First-principles data

YbNi3 intermetallic in R-3m, (10-11) surface, Yb termination above Ni by DFT (r2SCAN) → work function 2.92 eV
Mg2SnGeN4 in Pmn2_1, Li(Mg) defect, chemical potential limit: equilibrium with host decomposition phases by r2SCAN with HSE06 band edges (remark: further charges may be stable) → midgap formation energy 1.85 eV